First-principles data

[PBEsol + transition-state theory with r2SCAN vibrations] Ni2Si (Pnma), point defect V_{Ni} (remark: the same calculation in r2SCAN missed its lab check on diffusion in compounds): lg D of the migrating defect in the [100] direction (a axis), D in cm² s⁻¹, 300 °C = -14.2
[PBEsol + transition-state theory with r2SCAN vibrations] Rh adatom on the MnP-type RhSi(010) surface with mixed Rh/Si termination, ideal, unreconstructed surface (remark: the same calculation in r2SCAN missed its lab check on pure metals' adatoms): log10 D_defect (cm²/s) at 300 °C, ∥ [100] = -13.0, base-10 logarithm of the surface mass-transport coefficient δD in cm³ s⁻¹ in the [100] direction at 100 °C, stoichiometric material = -31.1, base-10 logarithm of the surface mass-transport coefficient δD in cm³ s⁻¹ in the [100] direction at 300 °C, stoichiometric material = -23.8, base-10 logarithm of the surface mass-transport coefficient δD in cm³ s⁻¹ in the [100] direction at 400 °C, stoichiometric material = -21.8
[PBEsol + transition-state theory with r2SCAN vibrations] Ru2Si (Pnma), ruthenium-on-silicon-site plus silicon monovacancy pair (remark: the same calculation in r2SCAN missed its lab check on diffusion in compounds; its lowest form is Ru vacancy plus 2 × Ru on Si's site; a lower path may exist): lg D of the migrating defect in the [100] direction (a axis), D in cm² s⁻¹, 300 °C = -33.7
[RPBE + transition-state theory with r2SCAN vibrations] Mo adatom on Mo/Si-terminated A15 Mo3Si(100), ideal surface with the energetically preferred termination (remark: the same calculation in r2SCAN missed its lab check on pure metals' adatoms): defect diffusion coefficient at 300 °C along the slower of two perpendicular surface axes (log10 of the value in cm²/s) = -16.6, stoichiometric-crystal log₁₀ of the surface mass-transport coefficient δD in cm³/s at 100 °C, along the harder of two perpendicular surface diffusion directions = -48.3, stoichiometric-crystal log₁₀ of the surface mass-transport coefficient δD in cm³/s at 300 °C, along the harder of two perpendicular surface diffusion directions = -34.8, stoichiometric-crystal log₁₀ of the surface mass-transport coefficient δD in cm³/s at 400 °C, along the harder of two perpendicular surface diffusion directions = -31.1
[PBEsol + transition-state theory with r2SCAN vibrations] Al3Y (P6_3/mmc), aluminum-on-yttrium-site plus yttrium monovacancy pair (remark: the same calculation in r2SCAN missed its lab check on diffusion in compounds): base-10 logarithm of the point-defect diffusivity (cm²/s) at 300 °C for migration within the basal plane = -26.5